First-principles data

| formula | space group | method | remark | extinction coefficient at 589 nm |
|---|---|---|---|---|
| Pd5Pt7Al4 | Amm2 | TM | doubtful | 3.901 |